{"compound": "rutile GeO2", "space_group": "P4_2/mnm, No. 136", "system": "Au replacing Ge (AuGe)", "method": "DD-RSH-CAM", "remark": "this charge state isn't settled", "Au–O nearest-neighbour bond length for charge -2 [Å]": 2.09, "Au off-site displacement, q = -2 [Å]": 0.00}
{"compound": "tetragonal PbTiO3", "space_group": "P4mm", "system": "Au on Pb's site", "method": "r2SCAN", "Au–O nearest-neighbour bond length for charge +1 [Å]": 1.98, "Au off-site displacement, q = +1 [Å]": 1.35}
{"compound": "cubic SrTiO3", "space_group": "Pm-3m, No. 221", "system": "Au interstitial (Au_i)", "method": "DD-RSH-CAM", "remark": "this charge state isn't settled", "Au–O nearest-neighbour bond length for charge +3 [Å]": 1.96, "Au–O nearest-neighbour bond length for charge +1 [Å]": 2.02}